DFT results

Formula; Symmetry; Method; Result
monoclinic PaCa₃Na₂S₆; C2/m, monoclinic; r2SCAN meta-GGA; "energy above the convex hull 8 meV/atom; E_coh 4.81 eV per atom; ρ 3.53 g/cc; energy of formation including the spin-orbit interaction -2.101 eV per atom"
tetragonal Sc₅NS₄; I4/mmm, tetragonal; r2SCAN meta-GGA; "average Sc Bader charge 1.65 e; average N Bader charge -1.98 e; average S Bader charge -1.57 e"
trigonal InNa₃Cl₆; P3̄1c, trigonal; r2SCAN+rVV10 shifted to the HSE06 gap; "RI (long-wavelength limit) 1.66; high-frequency dielectric constant 2.76; index of refraction at 589 nm 1.69; Δn(λ → ∞) 0.009; optical birefringence at 589 nm 0.010; constringence 40"
tetragonal Ga₄ZnCu₃Sr₂; P4̄m2, tetragonal; r2SCAN meta-GGA; ΔE_f -0.33 eV per atom
rhombohedral PbTa₃P₆O₂₄; R3, rhombohedral; r2SCAN meta-GGA; "Pb-projected spin moment magnitude from a calculation with spin-orbit coupling 0.20 μB; total m_s (with SOC) 1.00 μB per formula unit"
K3Ce3ZrS8; R-3m; r2SCAN+rVV10; "n-type DOS effective mass 0.71 m_0; effective conduction band density of states (300 K) 1.5e+19 cm⁻³; energy separation to the next conduction band of the same spin 0.24 eV; spin splitting between the conduction band edges 0.03 eV; valence-band density-of-states effective mass 17 m_0; effective density of states at the valence band edge at 300 K 1.8e+21 cm⁻³"
Sc5Fe2In4; Pbam; r2SCAN meta-GGA; calculated band gap E_g 0.00 eV
monoclinic ordered Cd₀.₅Zn₀.₅Te₀.₂₅Se₀.₇₅; C2, monoclinic; r2SCAN+rVV10; "G 20.2 GPa; Young's modulus E 54.2 GPa; ν 0.34; ρ 5.62 g/cc; hydrostatic bulk modulus 56.8 GPa; universal anisotropic index 0.97"
orthorhombic Ru₂ZrSc₂; Cmmm, orthorhombic; r2SCAN meta-GGA; "magnitude of e²qQ/h at the Zr site 12.4 MHz; highest zero-field quadrupole resonance frequency of the Zr nuclei 3.70 MHz; V_zz(Ru) 4.50 ×10²¹ V/m²; η of the EFG at Ru 0.33; magnitude of e²qQ/h at the Ru site 50.0 MHz; highest zero-field quadrupole resonance frequency of the Ru nuclei 14.7 MHz"
monoclinic Co₂AgAc₃O₉; Cc, monoclinic; HSE06 hybrid DFT; calculated band gap E_g 1.57 eV
orthorhombic Ru₂VTa₃; Cmmm, orthorhombic; r2SCAN meta-GGA; mean imaginary part of the interband dielectric function from 800 to 2500 nm 52
Pt2GaBi; P21/m; r2SCAN meta-GGA; "R(450 nm) 55 %; R(550 nm) 59 %; R(633 nm) 63 %; R(650 nm) 65 %"